Relaxed structures from a DFT study of interstitial H near the interface of amorphous ZrO2 on amorphous Al2O3

They can include metastable forms and reference structures, such as a clean host or a free molecule. Learned potentials proposed many of the starting structures, and made any amorphous part.

A periodic cell (Al52HO158Zr40, net moment 1 μB), relaxed in r2SCAN:
251
Lattice="11 0 0 0 11 0 0 0 23.5601" pbc="T T T"
H 5.956 8.508 0.004
O 0.728 4.522 0.123
Zr 0.015 6.542 0.233
Zr 1.199 9.504 0.258
Zr 4.638 2.207 0.383
O 2.396 0.167 0.484
O 9.611 3.085 0.528
O 3.882 5.374 0.496
O 6.894 7.176 0.552
Zr 8.121 1.782 0.781
O 8.784 10.855 0.931
Zr 7.896 8.962 1.046
O 9.731 8.016 1.089
Zr 4.516 9.988 1.056
O 1.316 7.691 1.452
O 4.309 7.732 1.475
O 0.89 1.921 1.609
O 7.453 4.975 1.56
Zr 5.401 5.737 1.924
O 6.312 9.955 1.923
O 4.356 1.023 1.973
O 5.022 3.614 2.005
O 10.198 5.667 2.097
Zr 0.031 3.758 2.175
O 0.578 10.006 2.21
O 7.024 1.529 2.557
Zr 2.072 0.602 2.732
O 3.195 9.805 2.65
Zr 10.628 8.283 2.922
O 1.681 4.314 3.034
O 8.48 9.096 3.104
Zr 8.388 5.35 3.339
Zr 2.964 7.874 3.28
O 3.954 6.091 3.403
O 6.702 6.702 3.359
Zr 5.229 2.32 3.553
O 9.564 3.603 3.646
Zr 7.35 10.768 3.684
O 1.156 7.135 3.935
O 3.328 1.563 4.1
O 9.1 0.765 4.181
O 6.989 3.913 4.181
O 9.41 7.016 4.296
O 1.007 0.742 4.459
O 5.977 9.486 4.503
Zr 2.757 4.845 4.608
O 4.481 3.812 4.725
Zr 7.474 7.914 4.877
O 10.89 9.07 4.879
Zr 8.385 2.527 5.026
O 6.534 1.373 5.104
O 3.397 8.333 5.176
Zr 10.399 10.885 5.528
O 1.772 3.335 5.622
O 8.383 9.733 5.632
O 7.561 5.982 5.701
Zr 0.105 7.156 5.774
Zr 2.377 1.377 5.981
Zr 5.897 4.706 5.994
O 1.691 5.857 6.079
Zr 4.769 9.389 6.204
O 4.197 0.374 6.289
O 10.059 1.993 6.298
O 10.223 5.39 6.407
O 4.208 5.848 6.46
O 7.748 3.507 6.701
O 6.485 8.25 6.659
O 1.329 10.851 6.779
O 4.915 3.206 7.194
Zr 0.713 4.117 7.2
O 1.044 8.029 7.373
Zr 5.769 1.35 7.499
Zr 8.483 5.342 7.585
Zr 2.893 6.854 7.648
Zr 7.856 9.55 7.637
O 9.941 10.429 7.558
O 7.789 0.778 7.658
O 8.975 7.548 7.841
O 1.593 2.34 7.912
O 6.429 5.287 7.988
O 3.714 8.71 7.984
O 5.839 10.283 7.97
Zr 9.53 1.609 8.27
O 9.999 3.758 8.419
Zr 0.745 9.828 8.431
O 1.568 5.424 8.505
O 3.977 0.977 8.869
Zr 5.089 4.196 9.027
O 6.168 2.391 9.262
O 4.094 6.052 9.415
O 0.004 0.738 9.512
O 8.596 5.604 9.609
O 8.449 9.502 9.623
Zr 4.3 10.034 9.559
Zr 2.235 1.762 9.779
O 3.213 3.636 9.775
O 2.18 10.414 9.823
Zr 9.412 7.517 9.949
O 0.063 8.708 10.037
O 8.936 2.191 10.128
O 5.802 8.503 10.164
O 2.278 7.406 10.279
Zr 2.121 5.344 10.483
O 0.811 3.731 10.643
Zr 9.605 4.082 10.631
O 5.77 10.969 10.731
O 5.596 4.069 11.074
O 10.637 6.095 11.1
Zr 4.492 7.265 11.074
Zr 5.613 1.912 11.164
Zr 7.258 9.681 11.237
Zr 10.161 0.855 11.463
O 3.685 1.613 11.456
O 3.675 9.106 11.461
O 8.4 7.885 11.623
Zr 1.554 8.953 11.569
O 1.27 1.443 11.76
O 8.17 0.417 11.969
O 8.246 4.481 12.164
O 3.241 5.918 12.196
O 6.158 6.577 12.227
O 10.168 2.737 12.277
Al 6.521 4.846 12.297
O 10.922 10.105 12.299
Al 0.875 3.186 12.368
Al 2.718 1.232 12.92
Al 10.768 6.3 12.873
O 6.445 2.157 12.988
O 1.135 7.471 13.027
Al 7.528 7.379 13.144
O 0.671 4.799 13.215
O 6.951 9.135 13.209
O 2.099 10.47 13.397
O 2.219 2.92 13.537
Al 8.097 1.376 13.551
O 9.1 6.355 13.7
O 4.23 0.654 13.832
Al 2.742 6.598 13.803
O 9.8 0.752 13.866
O 6.615 4.645 14.061
Al 8.404 4.584 14.15
O 3.547 8.197 14.137
Al 0.302 10.681 14.061
Al 5.596 1.544 14.437
Al 3.564 10.02 14.432
O 8.648 2.852 14.474
O 4.369 5.871 14.652
O 7.012 0.496 14.752
Al 1.521 4.097 14.84
O 6.759 7.326 14.915
Al 6.842 9.727 14.874
O 0.856 1.212 15.049
Al 10.226 2.14 15.085
Al 4.897 7.542 15.176
Al 5.386 4.627 15.309
O 1.937 5.842 15.257
O 5.165 9.507 15.449
O 10.809 9.664 15.425
O 10.831 3.849 15.501
O 5.201 2.832 15.585
O 8.221 9.189 15.84
O 8.422 5.229 15.964
O 3.032 10.789 15.958
Al 8.202 7.315 16.066
Al 2.163 1.337 16.223
O 2.373 3.193 16.167
O 9.971 7.098 16.394
O 9.656 1.238 16.497
Al 10.236 5.202 16.619
Al 9.324 10.437 16.553
Al 0.035 8.476 16.718
O 4.287 7.359 16.837
Al 2.244 6.272 16.996
O 5.828 4.904 17.058
Al 4.314 10.301 17.178
Al 5.488 2.409 17.348
O 5.269 0.733 17.449
O 1.609 7.94 17.358
Al 7.615 4.692 17.502
O 7.234 2.869 17.555
O 0.69 5.545 17.572
O 7.345 7.14 17.645
Al 8.522 1.688 17.733
O 8.001 0.017 17.767
O 2.412 1.544 17.935
O 10.324 9.712 17.856
Al 2.483 3.388 17.962
Al 5.6 7.614 17.967
O 9.546 4.38 18.099
O 3.149 5.18 18.075
O 5.521 9.336 18.175
O 2.956 10.079 18.415
O 4.353 3.155 18.567
Al 4.852 4.973 18.614
Al 6.869 10.254 18.833
Al 2.091 8.676 18.896
O 1.109 3.573 19.133
O 7.595 5.145 19.25
O 9.182 2.034 19.301
Al 0.101 5.092 19.25
O 5.281 6.58 19.323
Al 2.613 0.523 19.449
Al 8.036 6.973 19.406
Al 10.619 10.374 19.5
O 7.719 8.868 19.586
Al 8.778 3.825 19.742
O 9.764 6.832 19.658
O 0.797 0.634 19.753
O 0.648 8.986 19.886
O 6.67 0.44 20.205
O 3.009 7.916 20.174
O 1.083 6.224 20.287
Al 0.906 2.322 20.369
O 5.281 4.425 20.412
O 2.673 2.027 20.463
Al 3.91 3.225 20.583
Al 8.255 1.254 20.661
O 10.195 4.223 20.741
Al 10.982 7.563 20.67
O 9.407 10.767 20.692
O 3.67 10.675 20.778
O 7.724 3.005 20.907
Al 2.675 6.32 21.043
Al 5.767 6.067 21.076
O 7.273 7.005 21.11
Al 7.26 8.745 21.28
Al 3.951 8.92 21.315
Al 5.256 0.291 21.386
O 2.948 4.55 21.373
O 5.65 9.393 21.461
O 5.005 2.217 21.592
Al 6.345 3.444 21.794
O 4.393 6.947 21.874
O 0.422 2.434 22.094
O 8.389 1.135 22.423
O 0.085 8.083 22.385
O 6.437 5.064 22.479
Al 10.326 3.863 22.555
O 8.311 9.249 22.566
Al 9.389 10.688 22.556
O 2.043 6.42 22.783
O 9.392 5.507 22.937
O 3.193 8.893 23.029
O 0.104 10.963 22.994
Al 2.505 4.563 23.144
O 5.167 0.301 23.191
Al 1.279 1.526 23.43
O 2.77 2.791 23.436
O 6.559 2.732 23.483
Al 7.72 5.706 23.481
Al 3.571 7.097 23.505

A periodic cell (Al52HO158Zr40, charge +1), relaxed in r2SCAN:
251
Lattice="11 0 0 0 11 0 0 0 23.5601" pbc="T T T"
O 0.743 4.519 0.129
Zr 0.043 6.533 0.25
O 6.912 7.24 0.342
Zr 1.194 9.502 0.257
Zr 4.641 2.233 0.398
O 2.39 0.164 0.489
O 9.598 3.115 0.522
O 3.897 5.361 0.495
Zr 8.111 1.818 0.759
O 8.825 10.89 0.937
Zr 8.007 9.055 1.045
O 9.734 7.985 1.107
Zr 4.459 10.025 1.066
O 4.358 7.735 1.448
O 1.336 7.689 1.466
O 0.879 1.928 1.603
O 7.442 5.043 1.553
O 6.305 9.884 1.803
O 4.326 1.029 1.987
O 5.009 3.613 2.029
Zr 5.353 5.687 1.982
O 10.208 5.668 2.103
Zr 0.031 3.764 2.193
O 0.562 10.003 2.202
O 6.977 1.51 2.502
Zr 2.038 0.612 2.743
O 3.177 9.811 2.655
Zr 10.648 8.273 2.946
O 1.677 4.327 3.048
O 8.502 9.145 3.097
O 6.712 6.758 3.295
Zr 2.965 7.877 3.285
Zr 8.38 5.373 3.361
O 3.949 6.091 3.424
Zr 5.197 2.302 3.585
O 9.549 3.616 3.648
Zr 7.337 10.794 3.662
O 1.163 7.14 3.96
O 3.298 1.564 4.111
O 9.073 0.783 4.174
O 6.97 3.933 4.163
O 9.399 7.034 4.291
O 0.973 0.756 4.458
O 5.966 9.518 4.471
Zr 2.731 4.852 4.647
O 4.458 3.811 4.734
Zr 7.459 7.941 4.857
O 10.884 9.073 4.886
Zr 8.374 2.546 5.032
O 6.523 1.386 5.068
O 3.398 8.354 5.157
Zr 10.371 10.891 5.53
O 1.746 3.342 5.631
O 8.372 9.746 5.625
O 7.536 5.997 5.659
Zr 0.084 7.166 5.81
Zr 2.352 1.379 5.997
Zr 5.875 4.718 5.999
O 1.667 5.866 6.108
Zr 4.758 9.405 6.203
O 4.183 0.389 6.29
O 10.034 1.994 6.301
O 10.202 5.385 6.399
O 4.178 5.853 6.456
O 6.472 8.264 6.633
O 7.728 3.529 6.692
O 1.304 10.849 6.772
O 4.909 3.217 7.206
Zr 0.693 4.12 7.222
O 1.033 8.039 7.39
Zr 5.742 1.357 7.533
Zr 8.466 5.359 7.581
Zr 7.842 9.561 7.633
O 9.919 10.439 7.559
O 7.765 0.788 7.657
Zr 2.875 6.86 7.679
O 8.979 7.543 7.818
O 1.583 2.337 7.915
O 6.412 5.31 7.977
O 3.706 8.718 7.973
O 5.827 10.28 7.967
Zr 9.509 1.611 8.28
O 9.98 3.758 8.421
Zr 0.727 9.845 8.444
O 1.545 5.426 8.523
O 3.976 0.98 8.874
Zr 5.087 4.207 9.041
O 6.164 2.402 9.275
O 4.09 6.056 9.42
O 10.99 0.738 9.516
O 8.586 5.606 9.605
O 8.436 9.489 9.613
Zr 4.292 10.03 9.566
Zr 2.227 1.771 9.791
O 3.209 3.642 9.772
O 2.173 10.422 9.822
Zr 9.407 7.514 9.946
O 0.054 8.71 10.039
O 8.925 2.192 10.139
O 5.792 8.502 10.166
O 2.273 7.407 10.269
Zr 2.109 5.343 10.496
O 0.807 3.72 10.643
Zr 9.591 4.083 10.642
O 5.771 10.972 10.723
O 5.584 4.068 11.089
O 10.628 6.091 11.102
Zr 4.49 7.264 11.085
Zr 5.606 1.911 11.175
Zr 7.254 9.679 11.237
Zr 10.158 0.854 11.474
O 3.677 1.616 11.454
O 3.668 9.107 11.46
O 8.398 7.882 11.618
Zr 1.548 8.95 11.573
O 1.266 1.438 11.767
O 8.171 0.408 11.977
O 8.235 4.481 12.177
O 3.236 5.919 12.195
O 6.152 6.57 12.239
O 10.165 2.738 12.286
Al 6.508 4.837 12.319
O 10.926 10.104 12.303
Al 0.873 3.183 12.373
Al 2.715 1.226 12.924
Al 10.761 6.299 12.877
O 6.451 2.154 12.993
O 1.132 7.469 13.025
Al 7.529 7.375 13.141
O 0.677 4.802 13.211
O 6.948 9.129 13.206
O 2.104 10.461 13.409
O 2.224 2.922 13.537
Al 8.101 1.367 13.562
O 9.094 6.355 13.707
O 4.243 0.642 13.809
Al 2.735 6.592 13.802
O 9.805 0.747 13.872
O 6.605 4.615 14.083
O 3.558 8.185 14.129
Al 0.307 10.674 14.066
Al 8.397 4.574 14.166
Al 5.602 1.529 14.429
Al 3.582 10.015 14.431
O 8.649 2.842 14.487
O 4.367 5.835 14.649
O 7.011 0.482 14.759
Al 1.523 4.103 14.839
O 6.758 7.325 14.913
Al 6.844 9.708 14.875
O 0.872 1.21 15.039
Al 10.237 2.14 15.081
Al 4.897 7.51 15.164
Al 5.372 4.585 15.328
O 1.935 5.847 15.259
O 10.819 9.661 15.433
O 10.834 3.852 15.5
O 5.166 9.497 15.459
O 5.21 2.767 15.637
O 8.224 9.187 15.849
O 8.426 5.227 15.971
O 3.084 10.83 15.96
Al 8.21 7.311 16.058
Al 2.168 1.348 16.22
O 2.376 3.196 16.165
O 9.977 7.095 16.398
O 9.7 1.244 16.506
Al 10.245 5.208 16.621
Al 9.329 10.442 16.561
Al 0.042 8.471 16.726
O 4.257 7.316 16.818
Al 2.272 6.276 16.994
O 5.825 4.901 17.063
Al 4.304 10.287 17.198
Al 5.524 2.356 17.4
O 1.612 7.935 17.378
Al 7.611 4.727 17.52
O 5.359 0.657 17.631
O 7.252 2.882 17.587
O 0.706 5.539 17.572
O 7.337 7.119 17.631
Al 8.569 1.719 17.733
O 8.014 0.058 17.753
O 2.445 1.542 17.933
Al 5.583 7.577 17.939
O 10.326 9.703 17.86
Al 2.489 3.385 17.958
O 9.55 4.407 18.116
O 3.15 5.159 18.082
O 5.472 9.284 18.168
O 2.938 10.073 18.416
O 4.368 3.132 18.577
Al 4.848 4.948 18.611
Al 6.761 10.355 18.734
Al 2.094 8.665 18.919
O 1.121 3.559 19.137
Al 0.121 5.077 19.244
O 9.212 2.053 19.312
O 7.593 5.181 19.278
O 5.256 6.563 19.306
Al 8.029 7.041 19.389
Al 2.625 0.516 19.451
O 7.66 8.947 19.51
Al 10.628 10.37 19.489
O 0.807 0.628 19.742
Al 8.777 3.848 19.75
O 9.743 6.903 19.675
O 0.661 8.995 19.912
O 6.665 0.416 20.241
O 3.026 7.913 20.203
O 1.076 6.23 20.289
Al 0.908 2.306 20.366
O 5.276 4.422 20.415
O 2.676 2.008 20.482
Al 8.251 1.26 20.642
Al 3.907 3.214 20.584
O 10.2 4.241 20.744
Al 10.979 7.574 20.686
O 9.414 10.78 20.675
O 3.719 10.654 20.768
O 7.709 3 20.883
Al 5.798 6.079 21.018
Al 2.673 6.314 21.038
O 7.244 7.107 21.076
Al 7.281 8.863 21.211
Al 3.985 8.913 21.341
Al 5.263 0.304 21.427
O 2.949 4.549 21.37
O 5.005 2.225 21.606
O 5.67 9.394 21.66
Al 6.338 3.463 21.769
O 4.448 6.96 21.903
O 0.425 2.437 22.092
O 8.393 1.151 22.417
O 6.5 5.095 22.421
O 0.103 8.087 22.41
Al 10.347 3.87 22.548
O 8.332 9.29 22.546
Al 9.42 10.721 22.509
O 2.062 6.416 22.783
O 9.427 5.517 22.93
O 3.196 8.899 23.049
O 0.119 10.974 22.982
Al 2.511 4.556 23.14
O 5.152 0.348 23.229
H 6.34 7.474 23.157
Al 1.284 1.529 23.427
O 2.773 2.788 23.438
O 6.56 2.79 23.478
Al 7.768 5.652 23.474
Al 3.576 7.092 23.513

A periodic cell (Al52HO158Zr40, charge -1), relaxed in r2SCAN:
251
Lattice="11 0 0 0 11 0 0 0 23.5601" pbc="T T T"
H 5.947 9.048 0.048
O 0.724 4.53 0.124
Zr 10.98 6.558 0.227
Zr 1.207 9.506 0.252
Zr 4.623 2.215 0.373
O 2.39 0.174 0.481
O 9.627 3.053 0.536
O 3.892 5.373 0.488
O 6.928 7.034 0.666
Zr 8.117 1.764 0.805
O 8.729 10.835 0.933
Zr 7.712 8.913 1.014
Zr 4.572 9.992 1.035
O 9.683 8.013 1.069
O 1.284 7.698 1.436
O 4.305 7.729 1.481
O 0.898 1.918 1.618
O 7.468 4.827 1.609
Zr 5.427 5.749 1.909
O 4.364 1.043 1.966
O 5.021 3.614 2.008
O 6.297 10.033 2.043
O 10.177 5.648 2.094
Zr 0.031 3.751 2.17
O 0.571 10.013 2.205
O 7.066 1.553 2.618
Zr 2.097 0.588 2.727
O 3.192 9.797 2.655
Zr 10.573 8.308 2.88
O 1.685 4.307 3.027
O 8.43 9.05 3.105
Zr 8.395 5.318 3.342
Zr 2.956 7.877 3.269
O 3.948 6.093 3.393
O 6.693 6.644 3.403
Zr 5.248 2.32 3.539
O 9.583 3.587 3.667
Zr 7.362 10.742 3.715
O 1.137 7.147 3.902
O 3.348 1.553 4.103
O 9.123 0.749 4.196
O 7 3.889 4.219
O 9.41 7.006 4.3
O 1.03 0.73 4.465
O 5.976 9.449 4.535
Zr 2.777 4.836 4.585
O 4.496 3.806 4.725
Zr 7.475 7.888 4.887
O 10.877 9.072 4.87
Zr 8.392 2.506 5.032
O 6.538 1.355 5.153
O 3.387 8.306 5.196
Zr 10.422 10.878 5.531
O 1.788 3.327 5.619
O 8.382 9.718 5.643
O 7.576 5.966 5.734
Zr 0.113 7.153 5.728
Zr 2.396 1.372 5.974
Zr 5.913 4.689 5.997
O 1.701 5.85 6.048
Zr 4.77 9.368 6.206
O 4.205 0.356 6.293
O 10.079 1.996 6.306
O 10.232 5.399 6.415
O 4.224 5.836 6.462
O 7.764 3.485 6.722
O 6.488 8.231 6.683
O 1.348 10.848 6.791
O 4.917 3.191 7.192
Zr 0.72 4.114 7.18
O 1.042 8.019 7.354
Zr 5.79 1.338 7.473
Zr 8.493 5.327 7.592
Zr 2.897 6.847 7.614
Zr 7.861 9.532 7.641
O 9.957 10.418 7.56
O 7.806 0.765 7.666
O 1.595 2.343 7.915
O 8.962 7.551 7.868
O 6.436 5.267 8.001
O 3.713 8.698 7.996
O 5.844 10.279 7.977
Zr 9.541 1.605 8.268
O 10.011 3.76 8.422
Zr 0.754 9.806 8.419
O 1.584 5.419 8.486
O 3.969 0.968 8.866
Zr 5.088 4.181 9.021
O 6.166 2.376 9.259
O 4.093 6.045 9.413
O 0.011 0.736 9.515
O 8.598 5.6 9.619
O 8.459 9.512 9.636
Zr 4.301 10.033 9.555
Zr 2.237 1.751 9.77
O 3.213 3.628 9.78
O 2.18 10.401 9.828
Zr 9.412 7.517 9.954
O 0.066 8.703 10.038
O 8.942 2.191 10.127
O 5.809 8.499 10.164
O 2.277 7.403 10.288
Zr 2.128 5.343 10.468
O 0.811 3.741 10.646
Zr 9.614 4.082 10.626
O 5.764 10.963 10.741
O 5.604 4.065 11.07
O 10.639 6.098 11.102
Zr 4.493 7.261 11.065
Zr 5.617 1.909 11.164
Zr 7.259 9.682 11.237
Zr 10.162 0.855 11.459
O 3.691 1.609 11.458
O 3.68 9.101 11.461
O 8.397 7.886 11.628
Zr 1.557 8.954 11.564
O 1.271 1.446 11.757
O 8.166 0.426 11.966
O 8.252 4.48 12.163
O 3.241 5.914 12.195
O 6.158 6.579 12.222
O 10.171 2.735 12.276
Al 6.529 4.848 12.287
O 10.918 10.105 12.299
Al 0.875 3.189 12.366
Al 2.718 1.237 12.917
Al 10.771 6.301 12.872
O 6.438 2.159 12.994
O 1.136 7.472 13.03
Al 7.525 7.381 13.147
O 0.664 4.797 13.221
O 6.953 9.138 13.212
O 2.096 10.475 13.387
Al 8.093 1.382 13.548
O 2.219 2.924 13.534
O 9.103 6.357 13.698
Al 2.743 6.601 13.8
O 4.218 0.665 13.851
O 9.794 0.753 13.868
Al 8.409 4.59 14.143
O 6.623 4.664 14.052
O 3.538 8.202 14.137
Al 0.297 10.683 14.058
Al 3.554 10.022 14.429
Al 5.592 1.55 14.451
O 8.647 2.858 14.471
O 4.371 5.89 14.653
O 7.013 0.502 14.75
Al 1.52 4.095 14.84
O 6.759 7.329 14.916
Al 6.842 9.736 14.873
O 0.852 1.215 15.045
Al 10.221 2.142 15.086
Al 4.895 7.56 15.177
Al 5.397 4.652 15.301
O 1.939 5.841 15.255
O 5.162 9.512 15.434
O 10.806 9.669 15.425
O 10.83 3.849 15.503
O 5.202 2.869 15.562
O 8.22 9.194 15.838
O 8.422 5.235 15.962
O 2.999 10.761 15.956
Al 8.199 7.322 16.071
Al 2.162 1.328 16.219
O 2.373 3.187 16.162
O 9.969 7.106 16.393
O 9.647 1.243 16.497
Al 10.23 5.204 16.617
Al 9.319 10.442 16.556
Al 0.032 8.485 16.721
O 4.299 7.386 16.841
Al 2.231 6.274 16.994
O 5.834 4.913 17.055
Al 4.313 10.306 17.164
O 5.231 0.768 17.331
Al 5.48 2.437 17.323
O 1.609 7.948 17.354
O 7.23 2.869 17.546
Al 7.62 4.688 17.502
O 0.68 5.557 17.568
Al 8.512 1.686 17.738
O 7.349 7.152 17.65
O 7.993 0.016 17.766
O 2.402 1.542 17.929
O 10.321 9.722 17.858
Al 2.486 3.385 17.958
Al 5.607 7.637 17.976
O 9.541 4.373 18.09
O 3.149 5.186 18.059
O 5.547 9.369 18.159
O 2.969 10.086 18.418
O 4.352 3.165 18.552
Al 4.851 4.988 18.61
Al 2.095 8.686 18.893
Al 6.904 10.235 18.868
O 1.103 3.582 19.114
O 7.6 5.142 19.246
O 9.183 2.033 19.301
Al 0.101 5.104 19.251
O 5.281 6.59 19.319
Al 8.042 6.967 19.412
Al 2.6 0.534 19.452
Al 10.611 10.38 19.514
O 9.775 6.809 19.649
O 7.758 8.859 19.598
Al 8.785 3.825 19.744
O 0.786 0.646 19.753
O 0.646 8.99 19.875
O 6.677 0.478 20.179
O 3.008 7.926 20.173
O 1.095 6.23 20.279
O 2.664 2.056 20.441
Al 0.894 2.341 20.365
O 5.282 4.435 20.401
Al 3.907 3.243 20.583
Al 8.267 1.255 20.675
O 10.213 4.211 20.736
Al 10.985 7.563 20.66
O 9.402 10.763 20.709
O 3.63 10.706 20.789
O 7.74 3.01 20.915
Al 5.771 6.062 21.089
Al 2.681 6.335 21.053
O 7.265 7 21.097
Al 7.234 8.733 21.287
Al 3.943 8.943 21.308
O 5.636 9.421 21.305
Al 5.248 0.3 21.356
O 2.947 4.562 21.373
O 5.004 2.23 21.571
Al 6.353 3.432 21.799
O 4.401 6.95 21.869
O 0.421 2.428 22.094
O 8.389 1.135 22.433
O 0.073 8.078 22.367
O 6.451 5.048 22.485
Al 10.329 3.851 22.565
O 8.284 9.226 22.567
Al 9.354 10.665 22.604
O 2.049 6.431 22.787
O 9.381 5.464 22.941
O 3.195 8.894 23.012
O 0.084 10.953 23.009
Al 2.501 4.58 23.149
O 5.145 0.326 23.156
Al 1.269 1.524 23.436
O 2.757 2.801 23.427
O 6.555 2.712 23.484
Al 3.593 7.106 23.502
Al 7.73 5.614 23.556
